First-principles data

Task: estimate the r²SCAN+rVV10 result for InGe2SbTe5 (P3m1).
Answer: average volume per atom 29.8 A^3/atom

Q: What does RPBE give for the (123) surface of Ca3Cd3Ga8 (Immm) (remark: relaxed again to a volume 9% larger than its try's)?
A: The E_ads(H) from RPBE is -0.046 eV, the RPBE Ead(CO) is -0.35 eV and the DFT-RPBE adsorption energy of atomic hydrogen minus that of CO is 0.30 eV.

Task: estimate the r2SCAN meta-GGA result for InCu2Hf2(100) (P42/mnm).
Answer: surface energy per unit area 2.09 J m-2

Task: estimate the r²SCAN+rVV10 result for C14 Laves phase Re2Y.
Answer: bulk elastic modulus 219 GPa